Simulation summary

## Mo3IrC2 in P-6m2
r²SCAN results
density: 11.73 g/cm³
cohesive energy: 6.71 eV/atom
states at Fermi level: 0.326 per eV per atom

## SrCu16Be7SnSi7Te32 in P-42m
HSEsol results
calculated band gap: 0.8 eV

## Co5Al4P2 in P-3m1
r²SCAN results
remark: the magnetic order is undecided
largest atomic moment: 0.96 μB
magnetisation: 0.00 T
size of the spin polarisation at Fermi level: 0.00 %
lead of parallel spins over the best other order: -3 meV per magnetic atom

## CsZn4Ga5Te3Se3S6 in P1
r2SCAN+rVV10 results
shear modulus: 24 GPa
Young's modulus: 60 GPa

## Mg3NiO4 in Cmmm
r2SCAN+U results
density: 4.39 g/cm³
energy above competing phases: 8 meV/atom

## Zr9Ti3C11 in Cm
r²SCAN results
formation energy: -0.9 eV per atom

## Li3Cd3Ga2Nb4O8 in P-3m1
r²SCAN results
volume: 13 Å³ per atom

## indium monobromide in Cmcm
optB86b-vdW results
formation energy: -0.7 eV per atom
experiment: formation enthalpy = -175.3 kJ/mol (298.15 K)

## La4Bi2Te3 in P-3m1
r2SCAN+D4 results
net magnetic moment: 0.0 μB per atom

## Zn26SnTe27 in F-43m, NM calculation
r2SCAN+rVV10 results
volume: 29 Å³ per atom

## MgAlTe2I in I-42d, (107) face
r2SCAN+rVV10 results
surface energy: 0.5 J/m²

## Cu11Au7Si2 in C2/m, (100) face
RPBE results
remark: on (100), next to Au and Cu
barrier to splitting gaseous O2 in RPBE: 0.87 eV
transition-state energy for splitting O2 in RPBE: 0.87 eV
energy of O2's fragments side by side in RPBE: 0.06 eV

## Tl2TiO5 in C2/c
r2SCAN+rVV10 results
net magnetic moment: 0.0 μB per atom

## BiNi2ScO6 in R3
HSE results
volume: 11 Å³ per atom

## ZrTaIr2SnSb in P-4m2
r²SCAN results
calculated least direct gap: 1.34 eV

## K2HgTe in P4/mmm
r²SCAN results
formation energy: -0.9 eV per atom

## Mn4GaAlC2 in P-6m2
r²SCAN results
formation energy: -0.2 eV per atom

## Pa3P4 in I-43d
r²SCAN results
shear modulus: 66 GPa
Young's modulus: 169 GPa

## YGeNbO6 in P2_1/c
r²SCAN results
bulk modulus: 142 GPa

## HgCd3Te4 in I-42m, (001) face
r2SCAN+rVV10 results
surface energy: 0.4 J/m²

## La3Bi9O16(NO3)4 in Pmm2
a fit to the RPA's screening (on r2SCAN's bands) results
inverse range of the screening: 1.31 Å⁻¹

## SrGe2B2O8 in Pnma
HSE results
calculated least direct gap: 5.94 eV

## AlSi2C2N in P63mc
HSE results
calculated band gap: 3.9 eV

## MgSiTe3 in P-1, (-111) surface
r2SCAN+rVV10 results
work function: 4.8 eV

## LuTi7N8 in Fm-3m
r²SCAN results
shear modulus: 191 GPa
Young's modulus: 466 GPa

## Sc2TiCO2 in P6_3/mmc, (10-12) face
r²SCAN results
surface energy: 1.6 J/m²

## bismuth orthovanadate in Pbcn
r²SCAN results
shear modulus: 37 GPa
Young's modulus: 97 GPa

## Li4TaCu3P4 in P-43m
r2SCAN+rVV10 results
formation energy: -0.6 eV per atom

## SrCaBiTaO6 in P2_1
r²SCAN results
depth of the self-trapped hole's level: 1.32 eV
hole self-trapping energy: 0.47 eV

## Hf3Ti3C2N3 in Cm, (131) surface
r²SCAN results
surface energy: 1.9 J/m²

## RhCdSn in Fddd
r²SCAN results
formation energy: -0.3 eV per atom

## ThSiS4 in I4_1/acd
r²SCAN results
shear modulus: 26 GPa
Young's modulus: 67 GPa